{"formula": "cubic aluminum monophosphide", "case": "tantalum-on-aluminum substitution, charge +2", "xc": "r2SCAN + T-matrix", "remark": "not checked against measurements; the defect's scattering is probably a little low; a charged defect's resonance can depend on the cell's size", "lowest resonance frequency in phonon scattering from the phase shifts, including broad resonances [THz]": 2.3}
{"formula": "c-elemental silicon", "case": "substitutional gallium atom next to a substitutional platinum atom, charge 0, spin 1/2, about Cs symmetry, nucleus: Si with 4 Si at 2.35 to 2.36 Å, 3.95 Å from the atom with the most spin, mean of 2 alike", "xc": "PBEsol on HSE06 geometries", "remark": "the isotropic part lacks core polarization", "A_iso(²⁹Si) [MHz]": -22.0, "²⁹Si dipolar hyperfine coupling T (A∥ = a_iso + 2T) [MHz]": -3.98}
{"formula": "aniline adsorbed on AlN(10-10), with one OH on each top Al and one H on each top N", "case": "coverage 1.08 per nm², intact", "xc": "r2SCAN+rVV10", "remark": "not checked against measurements; the surface is metastable, as it has a lower form", "adsorption energy E_ads (negative = exothermic) [eV]": -0.72}
{"formula": "amorphous mixed oxide of indium, gallium and zinc in the atomic proportions 3:2:1", "case": "In atom (bonded to 5 O; 3.55 Å from the defect) at interstitial H (charge +1; as a hydroxyl; nearest metals Ga at 2.5 Å, In at 2.6 Å, In at 2.8 Å, In at 3.1 Å and In at 3.3 Å)", "xc": "DFT (r2SCAN)", "remark": "such values missed their lab check, which had only other elements; a learned potential made the glass", "indium-115 quadrupolar coupling C_Q [MHz]": -257, "asymmetry ηQ of the quadrupole coupling tensor": 0.73}
{"formula": "the reaction Ru(Me-amd)* + H* → Ru* + HMe-amd* on Al/Ru-terminated RuAl(110)", "case": "HMe-amd: N,N'-dimethylacetamidine, Me-amd: N,N'-dimethylacetamidinate", "xc": "harmonic transition-state theory on r2SCAN+rVV10//rev-vdW-DF2", "remark": "the same calculation in rev-vdW-DF2 missed its lab check on barriers; the saddle is only one stage's, and another may be higher; DFT didn't follow the whole path; the slab's lower magnetic state isn't used", "lg(kf/s⁻¹) at 200 °C, site-normalised, unit coverages": -9.2, "lg(kf/s⁻¹) at 300 °C, site-normalised, unit coverages": -5.6, "lg(kf/s⁻¹) at 400 °C, site-normalised, unit coverages": -3.1, "log10 of the reverse rate constant in s⁻¹ at 300 °C, per site at unit coverages": 3.3}
{"formula": "I* on Si-terminated NiSi2(111) pre-covered with 15.6 Si nm⁻²", "case": "1.15 nm² cell", "xc": "rev-vdW-DF2", "shortest I-Si distance (adsorbate I, surface Si) [Å]": 2.53}
{"formula": "HfC", "sg": "Fm-3m", "case": "In migration by the vacancy mechanism, on Hf's site, paired with a vacancy of Hf", "xc": "DFT (r2SCAN)", "net atomic charge of In from Bader analysis, lowest-energy state [e]": 1.00, "magnetic moment of In in the lowest-energy state [μB]": 0, "relaxation volume in the lowest-energy state [Å^3]": 3.9, "nearest indium-carbon separation in the lowest-energy state [Å]": 2.37}
{"formula": "(2×1) Ge(100) with H on every dimer atom, one each, after 6.3 nm⁻² of the H is displaced by Br", "case": "1.28 nm² cell", "xc": "r2SCAN+rVV10", "remark": "this method missed its lab check on level shifts", "surface-modification-induced change in vacuum level relative to the electrostatic potential at the slab center [eV]": 1.25}
{"formula": "reaction Ni(CH2CHCH2)* + H* → Ni* + CH3CHCH2* on Al-terminated Ni2Al3(10-11)", "xc": "r2SCAN+rVV10//rev-vdW-DF2", "remark": "the same calculation in rev-vdW-DF2 missed its lab check; the surface itself rearranges; the saddle is only one stage's, and another may be higher; DFT didn't follow the whole path", "activation barrier from reactants adsorbed at infinite separation [eV]": 1.61}
{"formula": "monoclinic hafnium(IV) oxide", "sg": "P21/c", "case": "indium-on-hafnium substitution next to a niobium-on-hafnium substitution, net spin 1 μB at charge +1 and 0 μB at charge 0", "xc": "hybrid DFT (HSE06)", "remark": "such energies were too low in their lab check", "Eem^vert (e⁻ capture, initial q = +1) [eV]": 4.06}
{"formula": "an O vacancy holding one H in amorphous In-Mg oxide (In:Mg = 5:1)", "xc": "hybrid DFT (HSE06)", "remark": "a learned potential made the glass; not checked against measurements; only 6 of 12 sites gave a value; leaves out levels buried in the valence band; some of its traps are shallow in r2SCAN, and may ionise in a larger cell", "σ_sites of the occupied KS defect level, charge -1 [eV]": 0.39}
{"formula": "Ce-doped polar orthorhombic HfO2 (Pca2₁) with Ce on 12.5% of cation sites", "case": "clamped to the polar phase's (111) plane at 0% biaxial strain, in its own lowest orientation, one quasi-random Hf28Ce4O64 cell", "xc": "r2SCAN+rVV10", "cell volume divided by the number of cation sites [Å^3]": 34.18, "σin-plane, mean (+ tensile, − compressive) [GPa]": 0.4}